rev-vdW-DF2//r²SCAN+rVV10 predicts that the reaction O-H* + HfI4 → O-HfI3* + HI at a full inhibitor layer of butylphosphonic acid (bound by BuPO3H2 + OH* → PC4H10O3* + H2O; 3.4 per nm²), less one molecule per cell, on amorphous SiO2 with 4.1 OH per 100 Å² of surface (in-plane cell area 1.45 nm²) (remark: not checked against measurements; one patch of a glass that a learned potential made; the slab has a lower form) has a reaction energy (from the separated reactants to the adsorbed products) of -0.36 eV.

optB88-vdW//r²SCAN+rVV10 predicts that the reaction HfCp(OMe)3 → Hf(C5H5)(OMe)2* + OMe* (HfCp(OMe)3 = (cyclopentadienyl)trimethoxohafnium) at a full inhibitor layer of butanethiol (bound by BuSH → C4H9* + S* + ½ H2; 2.7 per nm²) on clean tungsten (110) surface (in-plane cell area 1.48 nm²) (remark: not checked against measurements; the inhibitors move aside, over an unknown barrier) has a reaction energy (from the separated reactants to the adsorbed products) of -0.12 eV.